Relaxed structures from a DFT study of these cases:
- an O vacancy with added H near the interface of amorphous HfO2 on amorphous Al2O3
- an O vacancy near the interface of amorphous HfO2 on amorphous Al2O3

They can include metastable forms and reference structures, such as a clean host or a free molecule. Learned potentials proposed many of the starting structures, and made any amorphous part.

A periodic cell (Al52HHf40O157, charge +3), relaxed in HSE06:
250
Lattice="11 0 0 0 11 0 0 0 23.3476" pbc="T T T"
Al 3.326 7.138 0.004
O 0.751 4.479 0.135
Hf 0.062 6.51 0.234
Hf 1.204 9.451 0.295
Hf 4.677 2.233 0.416
O 9.669 3.055 0.498
O 3.772 5.424 0.528
O 2.437 0.116 0.579
O 7.124 7.231 0.62
Hf 8.16 1.827 0.786
Hf 8.074 8.904 1.044
Hf 4.499 9.974 1.02
O 10.062 8.185 1.144
O 1.796 7.588 1.157
O 4.41 7.803 1.35
O 8.589 10.967 1.48
O 7.471 4.953 1.558
O 0.954 1.86 1.675
Hf 5.372 5.752 1.798
O 6.328 9.791 1.77
O 5.059 3.695 1.947
O 4.409 1.083 2.024
O 10.187 5.577 2.005
Hf 0.043 3.693 2.088
O 0.901 9.834 2.327
O 7.082 1.749 2.659
Hf 2.301 0.642 2.752
O 3.476 9.861 2.815
O 1.695 4.315 2.89
Hf 2.888 7.916 3.029
Hf 10.658 8.352 3.124
O 8.449 9.002 3.136
Hf 8.472 5.244 3.266
O 3.926 6.233 3.329
Hf 7.425 10.857 3.295
O 9.548 3.45 3.527
O 6.616 6.417 3.494
Hf 5.246 2.541 3.626
O 1.159 7.179 3.584
O 3.398 1.816 4.109
O 9.414 6.957 4.163
O 7.128 4 4.37
Hf 2.602 4.967 4.437
O 8.925 0.511 4.523
O 1.216 0.758 4.463
O 4.534 4.168 4.544
Hf 7.46 7.923 4.691
O 6.319 9.736 4.654
Hf 8.388 2.49 5.036
O 10.773 9.118 4.986
O 6.415 1.614 5.219
O 3.147 8.204 5.206
Hf 10.725 0.056 5.526
O 1.776 3.482 5.536
Hf 5.807 5.517 5.481
O 1.331 6.039 5.808
O 7.793 6.113 5.784
O 5.719 7.551 5.799
Hf 4.684 9.316 5.912
O 4.128 0.237 6.061
Hf 2.546 1.614 6.066
Hf 10.376 7.25 6.113
O 10.241 2.001 6.171
O 10.08 5.172 6.235
O 8.553 8.675 6.177
O 3.894 5.571 6.558
O 4.215 2.755 6.805
O 1.379 0.023 6.894
O 8.17 3.18 6.918
Hf 2.611 7.126 6.97
Hf 5.615 1.298 7.144
Hf 0.697 4.266 7.054
O 0.854 8.216 7.321
O 6.311 4.977 7.409
Hf 8.413 5.132 7.519
O 9.889 10.587 7.531
O 7.684 0.838 7.606
Hf 7.926 9.853 7.608
O 5.826 10.093 7.618
O 1.563 2.523 7.837
O 3.671 8.703 7.799
O 9.475 7.033 7.907
Hf 9.424 1.845 8.063
Hf 4.639 4.204 8.187
O 1.619 5.644 8.316
O 10.11 3.856 8.44
Hf 0.694 9.945 8.443
O 3.741 0.852 8.638
O 5.819 2.592 8.787
Hf 4.334 10.038 9.246
O 4.163 5.937 9.32
O 0.106 0.796 9.429
O 8.097 9.123 9.398
Hf 2.165 1.807 9.647
O 3.225 3.608 9.596
O 8.37 5.506 9.583
H 2.581 7.975 9.573
Hf 9.366 7.363 9.924
O 2.282 10.104 9.929
O 8.935 2.191 10.012
O 10.982 8.698 10.001
Hf 2.214 5.283 10.186
O 5.877 0.101 10.265
O 2.515 7.54 10.427
O 0.919 3.77 10.525
Hf 9.611 4.099 10.544
O 5.225 8.66 10.574
Hf 5.508 2.124 10.757
O 5.534 4.16 10.982
O 10.564 6.053 11.002
Hf 4.729 6.754 11.001
O 3.673 1.607 11.22
Hf 7.14 9.72 11.172
Hf 10.156 0.942 11.332
O 1.27 1.442 11.624
O 8.409 8.015 11.566
Hf 1.323 9.034 11.594
O 8.215 0.311 11.786
O 3.22 5.859 12.005
O 10.229 2.786 12.102
O 8.328 4.409 12.093
O 6.366 6.458 12.086
Al 0.934 3.219 12.242
Al 6.62 4.682 12.193
O 10.829 10.149 12.207
O 6.42 2.125 12.63
Al 2.739 1.246 12.725
Al 10.771 6.258 12.786
O 1.107 7.463 12.88
O 0.708 4.799 13.098
Al 7.588 7.39 13.052
O 6.823 9.136 13.066
O 2.113 10.407 13.15
Al 8.065 1.39 13.346
O 2.264 2.911 13.386
O 4.219 0.632 13.604
O 9.123 6.341 13.571
Al 2.783 6.574 13.635
O 9.798 0.822 13.66
O 3.618 8.204 13.817
O 6.648 4.596 13.948
Al 0.256 10.739 13.948
Al 5.571 1.597 14.142
Al 8.432 4.576 14.063
O 8.614 2.831 14.315
Al 3.585 10.02 14.26
O 4.414 5.895 14.42
O 6.962 0.531 14.509
Al 1.523 4.096 14.707
Al 6.812 9.774 14.719
O 6.792 7.314 14.762
O 0.848 1.214 14.888
Al 10.193 2.155 14.936
Al 4.932 7.555 14.984
Al 5.387 4.633 15.148
O 1.993 5.838 15.082
O 10.79 9.655 15.235
O 10.807 3.853 15.32
O 5.142 9.501 15.279
O 5.174 2.83 15.359
O 8.2 9.213 15.651
O 8.442 5.225 15.835
O 3.03 10.795 15.753
Al 8.201 7.337 15.949
O 2.369 3.186 16.005
Al 2.176 1.341 16.054
O 9.972 7.105 16.233
O 9.624 1.217 16.324
Al 9.306 10.423 16.402
Al 10.238 5.209 16.468
Al 0.053 8.469 16.528
O 4.316 7.346 16.637
Al 2.276 6.26 16.828
O 5.842 4.898 16.883
Al 4.321 10.31 17.001
Al 5.491 2.405 17.13
O 1.625 7.926 17.155
O 5.279 0.734 17.262
O 7.231 2.858 17.336
Al 7.624 4.663 17.343
O 0.729 5.505 17.357
O 7.344 7.166 17.511
Al 8.486 1.663 17.568
O 8.001 10.984 17.628
O 10.35 9.704 17.652
O 2.489 1.538 17.751
Al 2.542 3.38 17.793
Al 5.596 7.619 17.811
O 3.195 5.173 17.898
O 9.596 4.382 17.956
O 5.522 9.344 18.01
O 2.955 10.065 18.199
O 4.408 3.161 18.407
Al 4.901 4.972 18.457
Al 2.115 8.655 18.698
Al 6.87 10.237 18.711
O 1.179 3.535 18.956
Al 0.163 5.028 19.035
O 9.098 2.061 19.136
O 7.612 5.117 19.08
O 5.308 6.576 19.176
Al 2.688 0.499 19.254
Al 8.006 6.962 19.284
Al 10.702 10.377 19.25
O 9.722 6.876 19.533
O 7.649 8.849 19.51
O 0.865 0.628 19.561
Al 8.818 3.84 19.598
O 0.678 8.982 19.688
O 1.118 6.241 19.97
O 3.057 7.908 19.953
O 6.698 0.425 20.098
Al 1.014 2.297 20.202
O 2.764 1.981 20.288
O 5.364 4.42 20.272
Al 3.986 3.199 20.386
O 9.451 10.792 20.39
Al 8.258 1.279 20.533
O 10.277 4.212 20.546
Al 0.012 7.545 20.458
O 3.779 10.63 20.54
Al 2.692 6.293 20.78
O 7.857 3.046 20.904
Al 5.72 6.081 20.978
O 7.264 6.968 21.021
O 2.996 4.518 21.129
Al 3.987 8.88 21.138
Al 7.252 8.711 21.208
Al 5.283 0.281 21.257
O 5.063 2.233 21.446
O 5.671 9.365 21.53
Al 6.381 3.482 21.649
O 4.324 6.956 21.721
O 0.484 2.389 21.911
Al 9.56 10.631 22.125
O 0.11 8.071 22.181
O 8.477 0.995 22.318
Al 10.383 3.844 22.327
O 6.373 5.088 22.426
O 1.947 6.317 22.439
O 8.413 9.298 22.423
O 9.456 5.528 22.721
O 3.136 8.958 22.786
Al 2.511 4.536 22.894
O 0.104 10.938 22.879
O 5.148 0.349 23.043
O 2.812 2.767 23.246
Al 1.341 1.51 23.278
O 6.605 2.702 23.314
Al 7.781 5.722 23.291

A periodic cell (Al52HHf40O157, charge +2, net moment 1 μB), relaxed in HSE06:
250
Lattice="11 0 0 0 11 0 0 0 23.3476" pbc="T T T"
Al 3.301 7.154 0.001
O 0.743 4.512 0.147
Hf 0.042 6.541 0.231
Hf 1.175 9.474 0.314
Hf 4.674 2.298 0.423
O 2.399 0.152 0.541
O 9.662 3.077 0.508
O 3.748 5.446 0.519
O 7.126 7.261 0.631
Hf 8.153 1.852 0.814
Hf 4.497 9.991 0.953
Hf 8.066 8.938 1.066
O 1.742 7.589 1.15
O 10.053 8.22 1.152
O 4.401 7.814 1.324
O 8.565 10.99 1.501
O 7.45 4.977 1.575
O 0.958 1.919 1.664
Hf 5.33 5.804 1.832
O 6.303 9.817 1.769
O 4.385 1.15 2.002
O 5.04 3.747 1.954
O 10.166 5.634 2.018
Hf 0.045 3.748 2.12
O 0.896 9.804 2.356
Hf 2.291 0.67 2.718
O 7.049 1.769 2.668
O 3.447 9.917 2.66
O 1.633 4.392 2.992
Hf 2.869 7.986 3.028
Hf 10.649 8.29 3.145
O 8.412 9.009 3.159
Hf 8.422 5.257 3.292
O 3.891 6.277 3.332
Hf 7.351 10.865 3.324
O 9.503 3.47 3.515
O 6.581 6.438 3.506
Hf 5.21 2.602 3.64
O 1.164 7.129 3.668
O 3.389 1.79 4.097
O 9.38 6.949 4.198
O 1.148 0.81 4.399
O 7.05 3.994 4.351
O 8.871 0.538 4.524
Hf 2.528 5.147 4.54
O 4.449 4.217 4.564
Hf 7.427 7.929 4.729
O 6.303 9.735 4.707
Hf 8.325 2.506 5.019
O 3.148 8.451 4.96
O 10.723 9.117 4.984
O 6.363 1.592 5.197
Hf 10.675 0.073 5.475
O 1.771 3.512 5.507
Hf 5.72 5.538 5.525
O 7.705 6.072 5.795
O 5.668 7.543 5.819
Hf 4.582 9.264 5.945
Hf 2.494 1.599 5.99
O 1.296 6.075 6.043
O 4.066 0.221 6.091
Hf 10.448 7.186 6.113
O 10.218 2.051 6.185
O 9.993 5.104 6.157
O 8.502 8.629 6.238
O 3.768 5.611 6.593
O 1.302 0.025 6.812
O 4.159 2.721 6.764
O 8.069 3.157 6.899
Hf 0.567 4.131 6.987
Hf 5.547 1.25 7.14
O 0.834 8.211 7.351
O 6.196 4.969 7.462
Hf 8.347 5.096 7.506
O 9.788 10.63 7.477
O 7.587 0.826 7.644
Hf 2.481 6.97 7.64
Hf 7.828 9.832 7.609
O 5.771 10.087 7.69
O 1.584 2.465 7.801
O 3.646 8.678 7.795
O 9.506 6.927 7.888
Hf 9.329 1.808 8.072
Hf 4.465 4.162 8.127
O 10.013 3.799 8.422
O 1.434 5.342 8.393
Hf 0.582 9.963 8.367
O 3.82 0.841 8.693
O 5.748 2.593 8.788
O 3.955 5.962 9.193
Hf 4.17 9.984 9.287
O 0.002 0.857 9.376
O 8.019 9.036 9.38
Hf 2.145 1.812 9.624
O 8.329 5.468 9.593
O 3.169 3.624 9.672
O 2.123 10.259 9.736
Hf 9.355 7.319 9.885
O 1.997 7.406 9.916
O 10.791 8.816 9.924
O 8.82 2.176 10.017
Hf 1.999 5.369 10.293
O 5.797 10.951 10.421
O 0.802 3.709 10.515
Hf 9.586 4.011 10.532
O 5.325 8.343 10.643
Hf 5.487 1.994 10.67
Hf 4.977 6.192 10.92
O 5.562 4.205 10.966
O 10.608 6.039 10.959
O 3.677 1.592 11.208
Hf 7.233 9.673 11.205
Hf 10.234 0.82 11.302
H 4.665 8.677 11.304
Hf 1.414 8.875 11.307
O 1.296 1.41 11.586
O 8.431 7.952 11.576
O 8.248 0.286 11.799
O 3.323 5.965 11.935
O 10.213 2.657 12.108
Al 0.913 3.142 12.221
O 8.407 4.345 12.155
O 6.481 6.248 12.194
O 10.983 10.104 12.151
Al 6.688 4.369 12.322
O 6.439 2.32 12.573
Al 2.769 1.196 12.714
Al 10.824 6.25 12.748
O 1.207 7.413 12.784
O 0.771 4.777 13.009
Al 7.631 7.293 13.063
O 6.842 9.076 13.067
O 2.167 10.473 13.236
Al 8.205 1.383 13.336
O 2.268 2.876 13.361
O 4.32 0.653 13.551
O 9.211 6.307 13.584
Al 2.843 6.642 13.601
O 9.864 0.728 13.699
O 3.661 8.232 13.897
Al 0.38 10.679 13.912
Al 5.63 1.657 14.095
O 6.738 4.512 14.07
Al 8.537 4.555 14.115
O 8.7 2.793 14.336
Al 3.65 10.057 14.255
O 7.002 0.56 14.41
O 4.475 5.882 14.402
Al 1.572 4.113 14.659
Al 6.861 9.8 14.687
O 6.854 7.285 14.784
O 0.897 1.209 14.914
Al 10.279 2.116 14.945
O 2.04 5.86 15.031
Al 4.99 7.557 14.983
Al 5.424 4.631 15.19
O 10.864 9.647 15.24
O 10.849 3.879 15.272
O 5.22 9.524 15.294
O 5.204 2.801 15.398
O 8.247 9.249 15.63
O 3.167 10.891 15.752
O 8.511 5.218 15.865
Al 2.237 1.384 16.039
O 2.413 3.227 15.982
Al 8.24 7.383 15.971
O 10.003 7.124 16.253
O 9.698 1.235 16.36
Al 9.37 10.443 16.393
Al 10.292 5.226 16.468
Al 0.097 8.478 16.537
O 4.34 7.326 16.622
Al 2.35 6.286 16.791
O 5.887 4.913 16.906
Al 4.365 10.346 17.022
Al 5.545 2.392 17.17
O 1.67 7.938 17.153
O 7.282 2.872 17.343
O 0.799 5.514 17.325
O 5.393 0.714 17.419
Al 7.665 4.679 17.353
O 7.364 7.204 17.513
O 8.045 0.004 17.619
Al 8.543 1.68 17.584
O 2.55 1.578 17.739
O 10.386 9.714 17.658
Al 2.584 3.416 17.774
Al 5.61 7.627 17.806
O 3.243 5.187 17.881
O 9.673 4.414 17.98
O 5.511 9.338 18.012
O 2.959 10.101 18.179
O 4.449 3.177 18.411
Al 4.939 4.986 18.471
Al 2.135 8.684 18.694
Al 6.829 10.322 18.669
O 1.226 3.553 18.947
Al 0.221 5.035 19.013
O 7.657 5.151 19.077
Al 2.704 0.532 19.244
O 9.13 2.097 19.155
O 5.328 6.596 19.175
Al 8.004 7.027 19.29
Al 10.717 10.403 19.258
O 0.878 0.668 19.534
O 9.711 6.976 19.542
O 7.607 8.921 19.501
Al 8.861 3.883 19.614
O 0.714 9.023 19.7
O 1.129 6.287 19.936
O 3.082 7.935 19.937
O 6.709 0.469 20.107
Al 1.028 2.327 20.203
O 2.778 2.004 20.293
O 5.379 4.454 20.271
Al 3.998 3.229 20.388
O 9.469 10.825 20.401
Al 8.272 1.314 20.547
Al 0.022 7.586 20.457
O 3.796 10.656 20.522
O 10.325 4.253 20.552
Al 2.699 6.325 20.768
O 7.89 3.091 20.915
Al 5.726 6.117 20.986
O 7.254 7.024 21.008
O 2.998 4.549 21.111
Al 3.986 8.909 21.14
Al 7.238 8.767 21.203
Al 5.286 0.331 21.257
O 5.084 2.274 21.433
O 5.656 9.404 21.578
Al 6.404 3.515 21.656
O 4.319 6.981 21.718
O 0.477 2.411 21.905
Al 9.539 10.655 22.139
O 0.093 8.1 22.18
O 8.463 1.024 22.33
Al 10.373 3.868 22.343
O 6.385 5.124 22.417
O 1.931 6.342 22.412
O 8.394 9.329 22.433
O 9.436 5.541 22.724
O 3.106 8.973 22.774
Al 2.497 4.566 22.88
O 0.07 10.96 22.905
O 5.139 0.416 23.033
O 2.806 2.803 23.223
Al 1.331 1.547 23.274
O 6.612 2.743 23.32
Al 7.772 5.744 23.323

A periodic cell (Al52HHf40O157, charge +1), relaxed in HSE06:
250
Lattice="11 0 0 0 11 0 0 0 23.3476" pbc="T T T"
Al 3.296 7.202 0.036
O 0.765 4.548 0.14
Hf 0.032 6.584 0.227
Hf 4.725 2.314 0.423
Hf 1.208 9.546 0.354
O 2.432 0.205 0.547
O 9.697 3.079 0.504
O 3.756 5.507 0.545
O 7.056 7.298 0.595
Hf 8.192 1.838 0.8
Hf 4.506 10.027 1.015
Hf 8.027 8.967 1.124
O 1.71 7.64 1.181
O 9.976 8.207 1.161
O 4.396 7.874 1.36
O 7.461 5.035 1.537
O 8.556 10.972 1.488
O 1.023 1.978 1.69
O 5.072 3.796 1.934
Hf 5.35 5.881 1.859
O 6.27 9.841 1.944
O 4.416 1.19 2.013
O 10.199 5.667 1.999
Hf 0.1 3.807 2.128
O 0.831 9.867 2.344
O 7.078 1.781 2.601
O 3.392 9.973 2.673
Hf 2.386 0.795 2.788
O 1.641 4.43 3.085
Hf 2.877 8.03 3.118
Hf 10.647 8.343 3.127
Hf 8.427 5.281 3.25
O 8.419 9.042 3.206
O 3.887 6.311 3.333
Hf 7.38 10.926 3.441
O 9.556 3.506 3.476
O 6.625 6.5 3.503
Hf 5.299 2.685 3.623
O 1.163 7.218 3.749
O 3.503 1.888 4.157
O 9.403 6.937 4.185
O 7.117 3.997 4.302
O 9.021 0.62 4.411
O 1.303 0.863 4.473
O 4.54 4.276 4.621
Hf 2.622 5.153 4.627
Hf 7.505 7.918 4.786
O 6.494 1.559 5.044
Hf 8.433 2.556 4.979
O 3.236 8.546 5.002
O 10.744 9.16 4.96
O 6.663 9.837 5.125
Hf 10.778 0.099 5.439
O 1.935 3.51 5.616
Hf 5.694 5.568 5.714
O 7.705 6.058 5.847
O 5.77 7.621 5.886
O 4.212 0.216 5.956
O 10.025 5.022 6.089
O 1.315 6.025 6.079
Hf 10.515 7.141 6.052
Hf 2.649 1.611 6.182
O 10.257 2.073 6.168
Hf 4.587 9.237 6.205
O 8.69 8.452 6.305
O 3.801 5.952 6.468
O 1.346 0.009 6.839
O 8.076 3.156 6.867
Hf 5.67 1.217 6.99
O 4.364 2.8 6.964
Hf 0.63 4.14 7.007
O 0.9 8.198 7.32
O 7.712 0.799 7.403
Hf 7.835 9.809 7.425
O 9.832 10.608 7.365
Hf 8.408 5.07 7.48
O 6.23 4.937 7.574
Hf 2.527 6.967 7.684
O 1.504 2.442 7.827
O 5.795 10.194 7.805
O 9.704 6.777 7.875
Hf 9.384 1.786 7.994
O 3.681 8.698 7.988
Hf 0.557 9.91 8.322
O 3.526 0.796 8.359
O 10.054 3.758 8.433
O 1.553 5.3 8.43
Hf 4.908 3.886 8.712
O 5.909 2.136 8.831
O 8.228 9.108 9.252
O 10.788 0.832 9.394
O 4.164 5.825 9.375
O 8.351 5.472 9.533
Hf 2.122 1.689 9.603
Hf 4.175 10.33 9.552
O 1.952 10.318 9.749
O 3.2 3.451 9.781
Hf 9.41 7.293 9.81
O 8.477 2.337 9.862
O 10.933 8.668 9.934
O 2.228 7.261 9.976
H 5.859 8.473 10.171
Hf 2.195 5.173 10.312
O 5.99 10.934 10.41
O 0.8 3.726 10.545
Hf 9.606 4.085 10.492
Hf 6.686 1.863 10.651
O 5.861 3.802 10.688
O 3.633 0.95 10.927
Hf 4.464 7.133 10.858
O 10.519 6.001 10.983
O 3.676 8.972 11.142
Hf 7.333 9.586 11.067
Hf 1.532 8.843 11.304
Hf 10.296 0.695 11.361
O 8.374 7.84 11.464
O 8.237 0.369 11.647
O 1.264 1.391 11.588
O 6.138 6.468 11.931
O 10.114 2.617 11.962
O 8.281 4.417 12.031
Al 6.545 4.719 12.011
O 3.273 5.95 12.009
Al 0.843 3.099 12.217
O 10.992 10.018 12.188
Al 2.849 1.093 12.545
O 6.612 2.119 12.691
Al 10.767 6.228 12.749
O 1.149 7.382 12.794
Al 7.49 7.29 12.95
O 6.897 9.09 12.974
O 0.621 4.695 13.076
O 2.162 10.438 13.205
O 2.28 2.842 13.269
Al 8.199 1.385 13.384
O 4.32 0.623 13.533
O 9.094 6.314 13.528
Al 2.782 6.606 13.637
O 9.876 0.726 13.652
O 6.607 4.616 13.81
Al 0.409 10.65 13.934
Al 8.394 4.558 13.961
O 3.584 8.197 13.951
Al 5.668 1.555 14.099
Al 3.638 10.027 14.228
O 8.733 2.841 14.3
O 7.066 0.475 14.486
O 4.398 5.873 14.466
Al 1.57 4.045 14.643
Al 6.87 9.713 14.647
O 6.784 7.288 14.701
O 0.881 1.185 14.925
Al 10.278 2.11 14.971
O 1.966 5.809 15.043
Al 4.928 7.54 15.003
Al 5.414 4.61 15.098
O 5.216 9.495 15.249
O 10.845 9.622 15.24
O 5.272 2.797 15.321
O 10.903 3.787 15.371
O 8.244 9.165 15.607
O 3.139 10.833 15.734
O 8.447 5.193 15.777
O 2.475 3.186 15.949
Al 8.225 7.289 15.879
Al 2.252 1.349 16.017
O 9.996 7.064 16.192
O 9.629 1.18 16.315
Al 10.269 5.169 16.431
Al 9.329 10.385 16.377
Al 0.066 8.433 16.525
O 4.352 7.357 16.66
O 5.874 4.872 16.848
Al 2.275 6.242 16.793
Al 4.373 10.327 16.992
Al 5.529 2.416 17.111
O 1.65 7.915 17.14
O 5.325 0.747 17.296
O 7.273 2.846 17.335
Al 7.66 4.654 17.318
O 0.736 5.511 17.352
O 7.379 7.163 17.471
Al 8.507 1.631 17.568
O 8.026 10.95 17.621
O 2.497 1.552 17.728
O 10.358 9.675 17.65
Al 2.571 3.386 17.762
Al 5.642 7.635 17.803
O 9.603 4.372 17.924
O 3.214 5.178 17.862
O 5.548 9.354 18.008
O 2.979 10.084 18.178
O 4.428 3.172 18.373
Al 4.922 4.982 18.424
Al 2.146 8.665 18.673
Al 6.887 10.243 18.719
O 1.199 3.553 18.936
Al 0.181 5.049 19.031
O 9.14 2.041 19.127
O 7.636 5.121 19.056
Al 2.704 0.52 19.237
O 5.345 6.585 19.157
Al 10.719 10.38 19.245
Al 8.019 6.963 19.275
O 9.741 6.885 19.509
O 7.642 8.841 19.52
O 0.876 0.646 19.552
Al 8.838 3.832 19.573
O 0.71 8.992 19.667
O 3.083 7.935 19.938
O 1.134 6.265 19.965
O 6.72 0.432 20.099
Al 1.026 2.322 20.196
O 5.365 4.441 20.239
O 2.779 2.011 20.265
Al 3.992 3.235 20.39
O 9.467 10.767 20.397
Al 8.286 1.275 20.535
O 10.288 4.221 20.534
Al 0.019 7.569 20.452
O 3.794 10.659 20.533
Al 2.705 6.338 20.788
O 7.861 3.042 20.855
Al 5.717 6.097 20.968
O 7.277 6.97 21.021
O 3.009 4.564 21.131
Al 3.989 8.906 21.148
Al 7.251 8.712 21.233
Al 5.299 0.31 21.263
O 5.079 2.263 21.431
O 5.672 9.391 21.533
Al 6.409 3.496 21.631
O 4.331 6.994 21.716
O 0.519 2.438 21.912
Al 9.549 10.612 22.145
O 0.051 8.118 22.162
O 8.498 1.01 22.309
Al 10.388 3.885 22.348
O 6.374 5.101 22.387
O 1.946 6.391 22.428
O 8.369 9.321 22.464
O 9.434 5.555 22.712
O 3.128 9 22.792
Al 2.526 4.609 22.903
O 0.076 10.969 22.902
O 5.192 0.401 23.05
O 2.856 2.848 23.24
Al 1.38 1.603 23.297
O 6.653 2.737 23.292
Al 7.748 5.791 23.27
